Simulation summary

Within GFN1-xTB (tight binding), zinc-blende BP is found to have an E − EWZ of -18.70 meV atom⁻¹. Within GGA-PBEsol, 3C-SiC in F-43m is found to have an E − EWZ of -2.17 meV atom⁻¹. rock-salt CdS in Fm-3m was studied in GGA-PBE (remark: doubtful: it includes the strain energy of another functional's geometry), where its E − EWZ equals 136.4 meV atom⁻¹. Within revPBE+D3(BJ), CdSe in P6_3/mmc (remark: doubtful: it includes the strain energy of another functional's geometry) is found to have an E − EWZ of 4.55 meV atom⁻¹.